DFT results

orthorhombic NbHfB₂ (#38); RPA@r²SCAN; E_f: -0.8 eV per atom
MoCo4Cu (I422); DFT (r2SCAN); E_f: 0.6 eV per atom
tetragonal Zr₂HgAl (#123); hybrid DFT (HSE06); E_f: -0.4 eV per atom
tetragonal HfZnBi (#139); DFT (PBEsol); E_f: -0.2 eV per atom
orthorhombic Ca₄NiCo₃ (#25); DFT (PBEsol); E_f: 0.1 eV per atom
orthorhombic Lu₂Sc₆SbAs₇ (#44); DFT (PBEsol); E_f: -1.3 eV per atom
tetragonal Pb₅SSe₃Te (#107); mBEEF (remark: doubtful: it includes the strain energy of another functional's geometry); E_f: -0.5 eV per atom
rhombohedral CaGeTe₂O₈ (#166); MACE-MPA-0 (machine-learned potential); E_f: -1.4 eV per atom
YRh2GaGe (P4/nmm); DFT (PBEsol); E_f: -0.9 eV per atom
TiPtO4 (Cmmm); rev-vdW-DF2; E_f: -1.9 eV per atom
rhombohedral MgTiBr₆ (#148); hybrid DFT (HSE06); E_f: -1.4 eV per atom
monoclinic Al₃SiCP₂N (#8); hybrid DFT (HSE06); E_f: -0.4 eV per atom